Simulation summary

Formula & Symmetry & Case & Method & Remark & Result \\
\hline
Ta-doped 2H-WS2 (P63/mmc) with 2% of W sites substituted (3.7×10²⁰ cm⁻³) & - & bulk layered material, ordered neutral dopants, lattice constants fixed at pristine r2SCAN+rVV10 values, SOC neglected & LAK on r2SCAN+rVV10 geometries & not checked against measurements & Fermi-surface band velocity as a fraction of the undoped band's, corrected for folding by the dopant superlattice 0.98; band-unfolding weight on the Fermi surface 87 %; relative Ta weight in the band's Fermi-surface states 3.8 %; band weight on replaced host atom (undoped, at FS) 1.4 % \\
bare NiAl(110) surface & - & surface Al atom (bonded to 6 Ni and 2 Al, and to N of the adsorbate; 0.2 Å above the adsorbate-free surface's top heavy atom) beside intact adsorbed MeNH2, θ = 1.08 nm⁻² & r2SCAN ΔSCF on r2SCAN+rVV10 geometries & its lab check passed, but had no case like this & Al 2p3/2 BE shift from the substrate signal 0.31 eV; Al 2p3/2 core-level shift excluding final-state screening, relative to the same line of the substrate 0.40 eV; final-state (screening) contribution to the Al 2p3/2 binding energy shift from the substrate line -0.09 eV \\
HfCp(NMe2)3 adsorbed on β-Si3N4(0001) with 6.0 NH2 and 6.0 NH per nm² & - & adsorbed without dissociation, 0.67/nm² & r2SCAN+rVV10 & not checked against measurements & adsorption energy (negative if bound) -0.80 eV \\
t-HfO2 (P42/nmc) & - & -1% biaxial strain relative to the polar phase's (011) plane, lowest-energy orientation for this phase & r2SCAN+rVV10 & the tetragonal cell is distorted, and is tetragonal only on average & mean atomic charge of Hf from Bader analysis 2.73 e; mean atomic charge of O from Bader analysis -1.37 e \\
W in place of one Ti atom 0.2 Å below the TiN(100) surface & - & - & r2SCAN+rVV10 on rescaled rev-vdW-DF2 geometries & the same calculation in rev-vdW-DF2 missed its lab check on pure metals & E_f(W_Ti) with respect to solid W and Ti 3.69 eV; energy of segregation from the corresponding site 4.2 Å deep to this site (negative if favorable) -0.24 eV \\
InGaZnO4 in a low-density amorphous state at 4.75 g/cm³ & - & O atom (neighbours Zn at 2.00 Å (which has 4 O), Zn at 2.05 Å (4 O), In at 2.11 Å (6 O), In at 2.15 Å (5 O)), quenched structure 6, no defects & HSE06 ΔSCF on r2SCAN geometries & not checked against measurements; a learned potential made the glass & O 1s core-level binding energy shift relative to the O average in the defect-free film -0.26 eV \\
gas-phase ion-pair formation e⁻ + SiPh(OMe)3 → Si(OMe)3⁺ + Ph⁻ + e⁻ & - & - & ωB97M-V//ωB97X-D3(BJ) & not checked against measurements & E_th (thermochemical, 0 K) 9.51 eV \\
alpha-Ga2O3 & R-3c & interstitial Li, with the pure elements as reservoirs & HSE06 & a lower state may be missing; not checked against measurements & defect formation energy E^f for a mid-gap Fermi level -1.80 eV; ground-state defect charge for E_F − E_V = E_g/2 1 e; formation energy (charge +1, Fermi level at VBM) -4.12 eV \\
non-crystalline In–Ga–Zn oxide with [In]:[Ga]:[Zn] = 1:3:2 & - & O atom (bonded to 1 In, 1 Ga and 2 Zn at 1.89 to 2.23 Å), quenched structure 7, no defects & r2SCAN with semicore states & such values missed their lab check; a learned potential made the glass & oxygen-17 quadrupolar coupling C_Q 3.02 MHz \\
non-crystalline In–Ga–Zn oxide with [In]:[Ga]:[Zn] = 2:1:3 & - & O atom (bonded to 1 In and 3 Zn; 3.06 Å from the defect) at interstitial H (charge -1; as a hydroxyl; nearest metals Zn at 2.3 Å, Zn at 2.4 Å, Zn at 2.5 Å, In at 2.5 Å and Zn at 2.7 Å) & r2SCAN & not checked against measurements; a learned potential made the glass; it may ionize in a larger cell; metals trap two of the electrons, and in HSE06 such forms are almost never as stable as charge +1; includes a lasting rearrangement of the glass; without the cell's charged background, about 0.2 eV higher per unit of positive charge; with the core hole its sign may differ & initial-state O 1s core-level binding energy shift relative to the O average in the defect-free film -0.01 eV; initial-state O 1s core-level binding energy shift relative to the same atom in the defect-free structure 0.26 eV \\
fragmentation of an isolated AlH2(NiPr2) molecule into AlH2⁻ and NiPr2 upon electron attachment & - & - & PBE0-D3(BJ)//ωB97X-D3(BJ) & not checked against measurements & E_th (thermochemical, 0 K) 2.77 eV \\
NaTl-type ZnLi & Fd-3m & - & HSE06 & not checked against measurements & Fermi surface area (both spin channels included) 36.3 Å⁻²; average Fermi velocity 12.4 ×10⁵ m/s; N(E_F) 0.268 states/(eV atom) \\